Simulation summary

| crystal | symmetry | functional | remark | ΔEf [eV atom⁻¹] |
|---|---|---|---|---|
| tetragonal Hg₅SeTe₄ | I4̄ | TM | - | -0.08 |
| tetragonal V₂PdCu intermetallic | P4/mmm | DFT (r2SCAN) | - | -0.01 |
| rhombohedral mercury tin sulfide HgSnS₂ | R3̄m | hybrid DFT (HSE06) | - | -0.21 |
| tetragonal cesium cadmium oxide Cs₂CdO₂ | I4/mmm | TM | - | -1.10 |
| rhombohedral AlCdSbTe | R3m | DFT (PBEsol) | - | -0.24 |
| tetragonal Mo₂ZrCN₂ | I4mm | DFT (LDA) | doubtful: it includes the strain energy of another functional's geometry | -0.82 |
| trigonal Ge₂SSe₂Te | P3m1 | hybrid DFT (HSE06) | doubtful: it includes the strain energy of another functional's geometry | -0.04 |
| tetragonal calcium lanthanum selenide CaLaSe₂ | P4/mmm | DFT (r2SCAN) | - | -2.24 |
| hexagonal Mg₂LaZn₃ intermetallic | P6/mmm | DFT (PBEsol) | - | -0.19 |
| trigonal Al₆P₂As₃Sb | P3m1 | DFT (PBEsol) | - | -0.39 |
| orthorhombic lead zinc tin telluride PbZnSnTe₃ | Imm2 | hybrid DFT (HSE06) | doubtful: it includes the strain energy of another functional's geometry | -0.30 |
| monoclinic Cu₄SiGeTe₆ | Cm | hybrid DFT (HSE06) | - | -0.19 |
| TlNbO4 | P2/c | SevenNet-0+D3(BJ) (machine-learned potential) | - | -1.83 |
| monoclinic HfTlS₂Cl | P2₁/m | PET-OMAD-S (machine-learned potential) | - | -1.36 |
| tetragonal CaZn₂Al₂ intermetallic | P4/nmm | hybrid DFT (HSE06) | - | -0.25 |
| cubic CaYCdAg intermetallic | F4̄3m | DFT (PBEsol) | - | -0.32 |
| Ag3C3N3TeS2 | Cm | DFT (r2SCAN) | - | 0.26 |
| rhombohedral indium gallium aluminum antimonide In₃Ga₃Al₂Sb₈ | R3m | DFT (PBEsol) | - | -0.08 |
| hexagonal barium zirconium selenide BaZrSe₂ | P6₃/mmc | DFT (PBEsol) | - | -1.50 |
| orthorhombic IrCo₂Al₃ intermetallic | Cmmm | PET-OMat-S (machine-learned potential) | - | -0.71 |
| β-CsSiH₃ | - | DFT (PBEsol) | - | -0.17 |
| Ca2Sn2AsP | P4mm | mBEEF | - | -0.81 |
| tetragonal SrMgAu₂Sn intermetallic | I4̄m2 | OFR2 | - | -0.63 |
| cubic rubidium palladium silver fluoride Rb₂PdAgF₆ | Fm3̄m | r2SCAN+rVV10 | - | -2.15 |
| hexagonal V₂Pt₃Ir₃ intermetallic | P6̄m2 | OFR2 | doubtful: it includes the strain energy of another functional's geometry | -0.45 |
| tetragonal Ru₅Ni intermetallic | P4/mmm | optB88-vdW | doubtful: it includes the strain energy of another functional's geometry | 0.13 |
| monoclinic tungsten aluminum gallium carbide W₆Al₂GaC₃ | Cm | SevenNet-0 (machine-learned potential) | - | -0.10 |
| cubic TaCr₂Mn intermetallic | F4̄3m | BEEF-vdW | - | 0.02 |
| orthorhombic cesium rubidium lead chloride CsRbPb₂Cl₆ | Pmn2₁ | PBEsol+D3 | doubtful: it includes the strain energy of another functional's geometry | -1.80 |
| monoclinic scandium indium aluminum nitride Sc₃In₃Al₂N₈ | P2/m | PET-OMat-S (machine-learned potential) | - | -0.84 |
| orthorhombic calcium oxide CaO₃ | Aea2 | SevenNet-l3i5 (machine-learned potential) | doubtful: it relaxed to a cell whose proportions differ from the given one's by over 8% | -1.37 |
| rhombohedral AcMgGeBr | R3̄m | r2SCAN+D3(BJ)+SOC | doubtful: it includes the strain energy of another functional's geometry | -1.32 |